Computed values

Crystal  Symmetry  Case  Theory  Remark  Result
CrAl  Pnma  (010) surface, 4.1 Å film  DFT-LDA  doubtful  total magnetic moment per atom 0.06 μ_B/atom
monoclinic Pd2Cu2Sn (010)  #12  8.0 Å film  HSE06 hybrid DFT  -  D(E) averaged from about 0.2 eV below to about 0.2 eV above E_F 0.322 states/eV per atom
cubic ZrPtZnIn (110)  #216  4.6 Å film  HSE06 hybrid DFT  doubtful: it includes the strain energy of another functional's geometry  surface energy 1.16 J/m^2
hexagonal Ta2NbN3  #194  -  mBEEF  -  D(E) averaged from about 0.4 eV below to about 0.4 eV above E_F 0.263 states/eV per atom
triclinic MoSiC2  #1  neutral silicon vacancy (site 1 of 3), 24-atom cell  HISS  -  D(E) averaged from about 0.4 eV below to about 0.4 eV above E_F 0.276 states/eV per atom
NiSi2  Fm-3m  Pt substituting for Si, 1 in 32  r2SCAN meta-GGA  -  cell length a 5.385 angstrom; mean distance between the dopant and its 4 nearest neighbours 2.573 angstrom; ΔV_atom/V_atom 0.305 %
In2Si2O7  C2/m  Pd substituting for In, 1 in 6  DFT-LDA  -  M_tot per cell 1 Bohr magnetons; maximum local spin moment 0.588 Bohr magnetons
monoclinic MgGeNb2O8  #8  neutral niobium vacancy (site 1 of 2), 36-atom cell  vdW-DF-C09  -  M_tot per cell 5 Bohr magnetons; maximum local spin moment 1.149 Bohr magnetons
B8 AlP  -  -  vdW-DF-C09  -  D(E) averaged from about 0.4 eV below to about 0.4 eV above E_F 0.184 states/eV per atom
tetragonal CaZn4Ge3  #123  aluminum substitutional on germanium (5-fold site), 1 in 12  r²SCAN+SOC  -  ΔE_sub 0.09 eV
hexagonal Al2PAs  #187  -  PET-OMAD-S (machine-learned potential)  -  elastic modulus C44 21.79 GPa; Poisson's ratio (Hill) 0.357; longitudinal wave velocity of the polycrystalline aggregate 5.716 km s⁻¹; polycrystalline transverse sound velocity 2.694 km s⁻¹; Debye temperature from elastic constants 351.3 K
tetragonal FrCsKNbO4  #82  -  mBJ  doubtful  hole effective mass (harmonic mean over directions) 4.156 m0